{"compound": "Cl2 Cu3 H6 Mg1 O6", "space_group": "P-3m1", "system": "neutral Mg-on-Cu antisite, 36-atom host supercell, chemical potentials taken from the elemental phases", "method": "N12", "remark": "doubtful: it includes the strain energy of another functional's geometry", "defect formation energy [eV]": -4.48}